Computed values

Within PET-OMat-S (machine-learned potential), monoclinic RuFe6 in C2/m (uniaxial [010] strain of +1.5%) is found to have an elastic strain energy of 1.670 meV/atom and a σ (uniaxial, tension positive) of 2.998 GPa.